Task: estimate the r2SCAN result for an excess sulfur atom in a-WSi2 (model-averaged, top saddle of the lowest-energy percolating diffusion path) (remark: a learned potential made the glass).
Answer: distance from S to the nearest host atom 2.13 Å and coordination number of S 4